First-principles data

According to ωB97M-V/SMD//B3LYP-D4 with no outer waters, the aqueous conversion of [Ce(H3SiO4)(OH)(H2O)6]⁺ (square antiprismatic, doublet, ligand bound by 1 O, protonated at O ×3) to [Ce(H3SiO4)(OH)(H2O)5]⁺ (capped trigonal prismatic, doublet, ligand bound by 1 O, protonated at O ×3) (balanced by liquid water; ligand, in any protonation state: silicate) (remark: not checked against measurements) has a ΔG°(25 °C) of 7.4 kJ mol⁻¹.

At the DFT-HSE06 level, Hf adatom on a freestanding InSe monolayer (remark: the same atoms are lower as another defect; not checked against measurements) shows a neutral-defect formation energy with μ_Hf from hcp Hf of 2.02 eV.

According to DFT-r2SCAN, Cl at the coincidence interface of Cu(111) with Ta-terminated rock-salt TaN(111) (most stable site, one solute atom per 0.72 nm², matched at 13:9 surface cells, rotated by 13.9°, TaN strained by -2.3% and -2.3%) (remark: an idealized interface, with no sites tried inside the TaN; the partner has distorted) has a nearest Cu neighbour distance from the Cl solute of 2.33 Å, a nearest Ta neighbour distance from the Cl solute of 2.47 Å, a Bader partial charge of the Cl impurity atom of -0.73 e, a local magnetic moment of the Cl solute from Hirshfeld analysis of 0.00 μB and a Voronoi volume of the Cl solute of 11.6 Å³.

According to r²SCAN+rVV10, W adatom on freestanding h-BN monolayer with a B vacancy, biaxially stretched by 2% (where it lands) (remark: this method missed its lab check) has an absolute out-of-plane displacement from the sheet mid-plane of 1.15 Å.